Calculated properties

| crystal | space group | case | functional | remark | lowest q = 0 optical phonon frequency ν_opt (minus sign if imaginary) [cm-1] |
|---|---|---|---|---|---|
| Cd₄ZnTe₅ | I-4m2, No. 119 | - | PBEsol | - | 29.56 |
| Rb2AgAuTe2 | P-6m2 | - | HSE06 | - | 29.69 |
| CaMn₂Sn₂ | I4/mmm, No. 139 | - | PET-OMat-S (machine-learned potential) | - | 51.66 |
| C6N4 | P21/c | - | PET-OMat-S+D3(BJ) (machine-learned potential) | - | 43.59 |
| In₅AlN₄As₂ | P3m1, No. 156 | - | PET-MAD-S 1.6 (machine-learned potential) | - | 31.52 |
| Cs2RbMg3H9 | R-3m | - | r2SCAN | - | 56.62 |
| La₂GaSi₂Ge | P-6m2, No. 187 | - | PET-OMat-S (machine-learned potential) | - | -49.99 |
| YLu₃Zr₂P₆ | Amm2, No. 38 | biaxially strained by -1.5% in the (010) plane | PBEsol | - | 80.34 |
| MnAgZnIn | P4mm, No. 99 | under uniaxial strain of -0.75% in the [110] direction | PBEsol | doubtful: it relaxed to a cell whose proportions differ from the given one's by over 8% | 76.02 |
| Nb₂B | R-3m, No. 166 | - | PET-OMAD-S (machine-learned potential) | - | -70.16 |
| WFe₂Ni | P4/mmm, No. 123 | at a pressure of 2.5 GPa | SOGGA | - | 165.1 |
| In₂SeCl₄ | I4/mmm, No. 139 | - | PET-OMat-S (machine-learned potential) | - | -27.14 |